First-principles data

When Mn6Si2B [P-62m] is calculated with r²SCAN, the plasma energy is 3.90 eV, the Fermi-surface rms average of vF is 3.96 ×10⁵ m/s, the ρ0λ product is 13.3 ×10⁻¹⁶ Ω m², the lowest plasma frequency ωp is 3.05 eV, the maximum plasma energy ħω_p is 5.19 eV and the figure of merit ρλ along the optimal transport axis is 7.19 ×10⁻¹⁶ Ω m².